| formula | symmetry | case | method | remark | result |
|---|---|---|---|---|---|
| Pd6AuCu2Sn3 | Pmmm | - | HSE06 hybrid DFT | - | mean density of states in a window of roughly ±0.4 eV centred on EF 0.326 states/eV per atom |
| In2Ga2PSb3 | R-3m | neutral In interstitial, 32-atom cell | r²SCAN+SOC | - | mean density of states in a window of roughly ±0.4 eV centred on EF 0.390 states/eV per atom |
| Ge1 Ni3 Rh4 | I4/mmm, No. 139 | - | BEEF-vdW | - | mean density of states in a window of roughly ±0.4 eV centred on EF 1.343 states/eV per atom; spin polarization P close to the Fermi level -8.80 %; max. atomic spin moment ms 0.512 μB |
| B1 Ir6 Sc1 Y1 | F-43m, No. 216 | - | TM | - | mean density of states in a window of roughly ±0.4 eV centred on EF 0.483 states/eV per atom |
| BaO2F | R3m | - | BEEF-vdW | - | mean density of states in a window of roughly ±0.4 eV centred on EF 0.866 states/eV per atom |
| Ta3 W2 | I4/mmm, No. 139 | neutral H in an interstitial position, 25-atom supercell | OFR2 | - | mean density of states in a window of roughly ±0.4 eV centred on EF 0.840 states/eV per atom |
| Rh5 V3 | Amm2, No. 38 | - | HSE06 hybrid DFT | doubtful: a missing or small moment may come from starting with too little spin, or none | mean density of states in a window of roughly ±0.4 eV centred on EF 0.698 states/eV per atom |
| Li1 Mg3 Rh4 Zn4 | Cm, No. 8 | - | DFT-LDA | - | mean density of states in a window of roughly ±0.4 eV centred on EF 0.333 states/eV per atom |
| Bi1 Sb1 Zr6 | Pm-3, No. 200 | - | HSE06 hybrid DFT | - | mean density of states in a window of roughly ±0.4 eV centred on EF 1.073 states/eV per atom |
| Hf3 Te1 | I-4, No. 82 | - | optPBE-vdW | - | mean density of states in a window of roughly ±0.4 eV centred on EF 0.695 states/eV per atom |
| Ag1 Ba1 Ge1 Mg2 | I4mm, No. 107 | neutral antisite Ge on the Ag sublattice, 25-atom supercell | HSE06 hybrid DFT | - | mean density of states in a window of roughly ±0.4 eV centred on EF 0.311 states/eV per atom |
| VFe2C | Pna21 | - | r²SCAN+rVV10 | doubtful | mean density of states in a window of roughly ±0.4 eV centred on EF 0.608 states/eV per atom; spin polarization P close to the Fermi level -33.38 %; max. atomic spin moment ms 2.303 μB; excess enthalpy over a mechanical mixture of Pnma V3C and Pnma Fe3C -23.54 meV per atom |
| Sb3 Ti2 Zr3 | P6_3/mcm, No. 193 | W-on-Ti substitution, site fraction 1/8 | rev-vdW-DF2 | - | mean density of states in a window of roughly ±0.4 eV centred on EF 0.899 states/eV per atom |
| Al5 Mo1 | R-3c, No. 167 | Fe-on-Al substitution (next to 9 Al and 3 Mo), dopant: Fe, 3.33% | HSE06 hybrid DFT | - | mean density of states in a window of roughly ±0.4 eV centred on EF 0.150 states/eV per atom; spin polarization P close to the Fermi level -5.02 %; total spin moment ms of the cell 2.926 μB; max. atomic spin moment ms 2.855 μB |
| Bi1 Cu7 O12 | Im-3, No. 204 | neutral antisite Bi on the Cu sublattice (6-fold site), 40-atom supercell | HSE06 hybrid DFT | - | mean density of states in a window of roughly ±0.4 eV centred on EF 0.220 states/eV per atom |
| C1 Cr1 Ti1 | R3m, No. 160 | neutral missing Cr atom, 36-atom supercell | BLYP | - | mean density of states in a window of roughly ±0.4 eV centred on EF 0.816 states/eV per atom |